Crystal & Case & Functional & Remark & r(O-Ga) [Å] & r(O-In) [Å] & d(O–In_ads) [Å] \\
\hline
clean amorphous InGaZnO$_{4}$ & surface O atom (bonded to Ga and In, and to In of the adsorbate; 0.8 Å below the adsorbate-free surface's top heavy atom; one of 2 alike) beside reacted InEt3 (split into C4H10In (on O) and C2H5 (on In)), coverage = 0.86/nm2 & r2SCAN+rVV10 & one small patch, and a learned potential made the glass; other products may be lower & 1.82 & 2.12 & 2.20 \\